| crystal | space group | system | theory | remark | result |
|---|---|---|---|---|---|
| indium gallium zinc oxide | No. 160 | B_Ga defect, ordered model, q = +2, B relaxed off-site, without phonon–carrier scattering, n_def = 1×10²⁰ cm⁻³, isotropic average | HSE06 (partly with r2SCAN force constants) + T-matrix and Boltzmann transport | the same calculation in r2SCAN missed its lab check on dopants that give free carriers; the defect's scattering is probably a little low; the real, disordered material conducts heat much less well | lattice thermal conductivity κL at 300 K for a boundary mean free path of 20 nm 4.41 W/m·K; lattice thermal conductivity κL at 300 K for a boundary mean free path of 100 nm 6.85 W/m·K; lattice thermal conductivity κL at 300 K for a boundary mean free path of 1000 nm 10.8 W/m·K |
| reaction OH* → H* + O* on Si-terminated C54-TiSi2(111) | - | - | r2SCAN+rVV10//rev-vdW-DF2 | the same calculation in rev-vdW-DF2 missed its lab check | activation barrier relative to the adsorbed reactant 0.72 eV |
| bare monoclinic HfO2(-111) | - | reaction Hf* + MoF6(g) → [1 Mo in Hf's place, with 2 F adsorbed]* + HfF4(g) at a top Hf atom (originally bonded to 6 O), 1.31 nm² cell | RPBE//r2SCAN+rVV10 | not checked against measurements | conversion reaction energy -2.08 eV |
| amorphous phase of In-Ga-Zn-O with 1:3:2 cation stoichiometry | - | Ga atom (neighbours O at 1.83, 1.83, 1.87 and 1.88 Å; nearest metal Zn at 3.00 Å; 3.16 Å from the defect) at an O vacancy holding two H (charge +1; as two H on metals; the missing O was bonded to 1 In, 1 Ga and 2 Zn; nearest metals Ga at 1.7 Å, Zn at 1.9 Å, Zn at 2.3 Å, In at 2.8 Å and Zn at 3.5 Å) | r²SCAN | a learned potential made the glass; this method's Ga and In couplings were 30 to 70% too small in two measured radicals; the isotropic part lacks core polarization; this form is never the stable one in HSE06 | A_iso(⁶⁹Ga) -23.9 MHz; ⁶⁹Ga principal HFCC (smallest in magnitude) -20.7 MHz; ⁶⁹Ga HFC tensor principal value of intermediate magnitude -25.5 MHz; principal value of A(⁶⁹Ga) with the largest magnitude -25.7 MHz |
| tungsten disilicide | No. 139 | C11b structure, (001)[110] shear, all other stress components relaxed | r²SCAN | not checked against measurements | engineering shear strain at peak shear stress 28 % |
| α-cristobalite SiO2(101) with a single-silanol density of 4.9 × 10^14 cm⁻² | - | etch step (*NH)3SiF + HCl(g) → (*NH)2SiClF + *NH2 (HCl breaking the Si-N back bond; NH in place of three of the site's O neighbours), 1.63 nm² supercell | rev-vdW-DF2//r2SCAN+rVV10 | r2SCAN+rVV10 missed its lab check on barriers; a higher saddle may lie on the way; the saddle covers only a later part of the step | activation energy from the adsorbed state 0.69 eV; transition-state energy vs. reactants at infinite separation 0.23 eV; overall activation energy, taken as the largest climb from any state to a later one 0.72 eV |
| amorphous phase of In-Ga-Zn-O with 3:1:2 cation stoichiometry | - | O atom (bonded to 3 In; 2.78 Å from the defect) at an O vacancy (charge 0; the missing O was bonded to 2 In and 1 Ga; nearest metals In at 1.7 Å, In at 1.9 Å, Ga at 2.3 Å, In at 3.3 Å and In at 3.7 Å) | r²SCAN | not checked against measurements; a learned potential made the glass; it may ionize in a larger cell; with the core hole its sign may differ | initial-state O 1s binding energy relative to the average for oxygen in the defect-free film -0.59 eV; ΔEB(O 1s, initial state) with respect to the same site in the defect-free cell -0.15 eV |
| periodic (100) heterostructure of rutile-structured TiO2 and SnO2 | - | 3 and 3 cation planes in turn, stress-free, space group P2, the ideal rutile cell's axes, single domain at 0 K and fixed strain | r2SCAN+rVV10 with PBEsol's Born charges and ε∞ | this method missed its lab check; the cell is polar, so this may be a frozen ferroelectric's response; undoped rutile TiO2 comes out much too soft | mean static dielectric constant ε0 35.1; out-of-plane static dielectric constant 20.9; a-axis static dielectric constant 20.9; static dielectric constant along b 38.3; static dielectric tensor component εcc 46.2 |
| zinc-blende GeSi | F-43m | interstitial Li, ordered model, charge +1 | r²SCAN | - | Li-Ge bond length (4 nearest Ge atoms) 2.49 Å; Li–Ge stretching force constant for the 4 nearest Ge neighbors 2.5 eV/Å²; Li-Si bond length (6 nearest Si atoms) 2.80 Å; Li–Si stretching force constant for the 6 nearest Si neighbors 0.9 eV/Å² |
| interstitial H near the Si0.75Ge0.25/Si(001) heterointerface, Si0.75Ge0.25 coherent with the Si substrate | - | 8.3 Å into Si0.75Ge0.25 from interface 1, Si coordination 2 (charge +1) and 1 (charge -1) | HISS | one site in one model; a metastable level in HSE06; the same calculation in HSE06 missed its lab check | +1/0 trap level above the Si0.75Ge0.25 valence band edge 0.95 eV; 0/-1 trap level above the Si0.75Ge0.25 valence band edge 0.47 eV |
| gaseous Ni(C12H28NP2Te)2 (C12H28NP2Te has SMILES CC(C)P(N=P([Te-])(C(C)C)C(C)C)C(C)C) | - | from the crystal with space group P-1, 1 formula unit per primitive cell | r2SCAN on an unrelaxed geometry taken from a crystal | - | energy of the S = 1 state relative to the S = 0 state 122 kJ/mol |
| single gas-phase pair of neutral B and Sc atoms | - | lowest state found, positive when the dipole vector (− to +) points toward Sc | scalar-relativistic r2SCAN | - | permanent dipole moment (PDM) at R = 0.35 Å 2.09 D; permanent dipole moment (PDM) at R = 0.4 Å 1.76 D; permanent dipole moment (PDM) at R = 0.45 Å 1.43 D; permanent dipole moment (PDM) at R = 0.5 Å 1.20 D; permanent dipole moment (PDM) at R = 0.6 Å 1.49 D; permanent dipole moment (PDM) at R = 0.7 Å 2.44 D |
| gaseous Rh(CNMe)⁻ | - | singlet, anion of: (methyl isocyanide)rhodium | ωB97X-D3(BJ) | - | Hirshfeld partial charge on rhodium -0.52 e; Hirshfeld charge on the methyl isocyanide ligand -0.48 e |
| gaseous NiCl2(thf)⁺ | - | in loosely held pieces, cation of: dichloro(tetrahydrofuran)nickel | ωB97M-V//ωB97X-D3(BJ) | DFT may falsely share the charge between the ion's pieces | spin multiplicity of the ground state 2 |
| GaN(0001) with OH (θ = 3/4) and H2O (θ = 1/4) coadsorbed on separate top-layer Ga atoms | - | - | r2SCAN on r2SCAN+rVV10 geometries | the slab has an unscreened polarization field; the surface is metastable, as it has a lower form | out-of-plane electronic dielectric constant at the center of a thin slab 5.4 |
| hydrogen-occupied oxygen vacancy (one H) in a-In-Ga-Zn-O, metal atomic ratio In:Ga:Zn = 5:1:6 | - | H attached to both Zn (1.81 Å) and In (1.93 Å), 2.76 Å from the closest O, charge state q = +1 | r²SCAN | a learned potential made the glass; this method's wavenumbers just missed their lab check | highest harmonic vibrational frequency of H 1356 cm^-1; QB(H) -0.46 e |
| magnesium fluoride | No. 136 | tetragonal rutile crystal structure | r²SCAN | - | Bader charge of F (on the site beside 3 Mg) -0.86 e; Bader charge of Mg (on the site beside 6 F) 1.72 e |
| adsorbate-free Rh(111) | - | Si atom (bonded to 3 Rh of the surface) of the adsorbed product of the step SiH3* → SiH2* + H* (earlier: SiH4 dissociates at its bond to H), surface coverage 1.01 nm⁻² | r2SCAN on r2SCAN+rVV10 geometries | two H had left the Si atom beforehand, which the equation doesn't show; the product may have lower forms | atoms-in-molecules (AIM) charge on Si in the ground state 0.93 e; atoms-in-molecules (AIM) charge on Si with the core vacancy present and its charge counted 0.21 e; adsorbate's uptake of Bader electrons in response to core ionisation (overstates the charge transfer) 1.72 |
| gaseous YH | - | name: yttrium monohydride | ωB97X-D3(BJ) | - | Y-H internuclear distance 1.926 Å |
| bare RuAl(110) | - | surface Ru atom (bonded to H, 6 Al and 4 Ru, and to Al of the adsorbate; 0.1 Å above the adsorbate-free surface's top heavy atom) beside intact adsorbed AlHMe2, coverage 1.00 per nm² | r2SCAN+rVV10 | partly dissociated, with a bond stretched by over 18%; at best metastable, as a reacted form is lower | interatomic distance between bonded Ru and H atoms 1.66 Å; shortest Ru–Al bond 2.56 Å; distance from Ru to its farthest bonded Al neighbor 2.67 Å; shortest Ru-Ru bond distance 2.94 Å; largest bond length d(Ru–Ru) 3.10 Å; Ru–Al(ads) bond length 2.56 Å |
| otherwise H-covered Si(001)-2×1, calculated in a cell of four dimers | - | reaction Cl* + H* → HCl(g) (recombinative desorption) at neighbouring atoms of two dimers in one row (Si-Cl and Si-H), 1.18 nm² supercell | r2SCAN+rVV10 | the saddle may be that of another motion | TS distance between the Cl and H atoms that become bonded 1.29 Å; R(Si-H) in the transition-state geometry, bond broken 4.30 Å; R(Si-Cl) in the transition-state geometry, bond broken 2.76 Å; lower bound on the size of the imaginary frequency along the reaction coordinate at the TS 92 cm^-1 |
| bilayer of GaSe-type Ga2SSe (Se-Ga-Ga-S from the bottom) on H-MoTe2 sliding from AbA BccB to AbA CaaC stacking | - | stacking written from the bottom layer up, anion sites capitalized, lattice mismatch fully accommodated by strain | r2SCAN+rVV10 | not checked against measurements; the shear stress is rough | peak interlayer shear stress (out of AbA BccB stacking) 354 MPa |
| BaIrP | No. 198 | r²SCAN geometry | LAK | - | G/A (ballistic) across (001) 0.189 ×10¹⁵ S/m²; G/A (ballistic) across (110) 0.195 ×10¹⁵ S/m²; G/A (ballistic) across (111) 0.204 ×10¹⁵ S/m² |
| gas-phase dissociative electron attachment e⁻ + HNsBu2 → CH3CH2CH(CH3)NH + CH3CHCH2CH3⁻ | - | parent molecule: di-sec-butylamine | B2GP-PLYP-D3(BJ)//ωB97X-D3(BJ) | not checked against measurements | thermochemical threshold at 0 K 3.58 eV |
| amorphous-phase Ga2O3 | - | O atom (bonded to 3 Ga; 3.39 Å from the defect) at interstitial H (charge -1; as a hydroxyl; nearest metals Ga at 2.5 Å, Ga at 2.5 Å, Ga at 2.8 Å, Ga at 3.0 Å and Ga at 3.0 Å) | r²SCAN | such values missed their lab check; a learned potential made the glass; metals trap two of the electrons, and in HSE06 such forms are almost never as stable as charge +1; includes a lasting rearrangement of the glass | C_Q(¹⁷O) 4.08 MHz; EFG tensor asymmetry 0.56 |
| (553)-oriented nickel disilicide surface | - | fluorite structure, unreconstructed, terrace ending in a whole Si-Ni-Si layer, vicinal to (111), second lowest-energy edge termination in PBEsol at midway chemical potentials, whose least coordinated atom is Ni with 4 neighbours, with 1 fewer Si atom per period than the crystal and its terraces would have | GGA-PBEsol | not checked against measurements | γ_surf (chemical potentials midway between the pure elements' limits) 1.44 J m-2 |
| gaseous Mo(PF3)3 | - | name: tris(trifluorophosphine)molybdenum | binary-encounter-Bethe (BEB) theory on Hartree-Fock orbitals with an ωB97M-V threshold | not checked against measurements; Hartree-Fock's electronic state may differ from DFT's | total ionisation cross section σ_ion for 70 eV electrons 19.4 Å²; total ionisation cross section σ_ion for 100 eV electrons 20.3 Å²; total ionisation cross section σ_ion for 200 eV electrons 18.1 Å²; total ionisation cross section σ_ion for 500 eV electrons 11.8 Å²; total ionisation cross section σ_ion for 1000 eV electrons 7.43 Å² |
| excess Mo atom in non-crystalline GeSe2 | - | q = +2 e, Fermi level in mid-gap, arithmetic mean over the global-minimum sites of the cells | r²SCAN | not checked against measurements; a learned potential made the glass; the guest binds to a flaw of the glass in some cells; the glass settled further in some cells | incorporation energy with respect to bulk Mo 0.93 eV; solution energy relative to a free Mo atom -4.68 eV |
| monoclinic (P21/c) HfO2 with Al on 6.25% of the cation sites, Si on 3.12% of the cation sites and compensating vacancies on 1.56% of the O sites | - | stress-free, one quasi-random Hf29Al2SiO63 cell | r2SCAN+rVV10 | - | ⟨ε^S⟩, static relative permittivity 16.9; smallest principal value of εr^S (static) 14.3; ε2^S (static, ε1^S ≤ ε2^S ≤ ε3^S, principal values) 17.2; largest principal static εr at constant strain 19.3 |
| CNCNC adsorbed on Ni(111) | - | - | rev-vdW-DF2 | - | smallest bond length between C of the adsorbate and Ni of the surface 1.86 Å; smallest bond length between N of the adsorbate and Ni of the surface 2.20 Å; longest C-N bond length in the adsorbate 1.39 Å |
| fluorite-type PtGa2 | Fm-3m | - | r²SCAN | not checked against measurements | dimensionless electron–phonon coupling λel-ph 0.692; transport EPC constant λtr 0.666; logarithmically averaged phonon energy ħω_log 8.70 meV |
| tungsten carbide | No. 187 | H bound to the W vacancy, H adjacent to 1 C | r²SCAN | - | nearest H–C separation 1.15 Å; separation between H and the nearest non-vacant C site of the ideal lattice 1.07 Å; distance from H to the nearest W vacancy 1.2 Å |